Computed values

According to DFT-LDA, the point defect V_Se⁰ in a sheet of TiSSe (calculated in a cell of 36 atoms) (remark: doubtful) has a workfunction of 5.62 eV.
At the GGA-PBE level, a (010) surface slab of ordered Ni₂Ge₀.₅Si₀.₅ (thickness t ≈ 10 Å (ordered-cell indices), Ti substitution at the outermost Ge sites) shows a workfunction of 2.79 eV.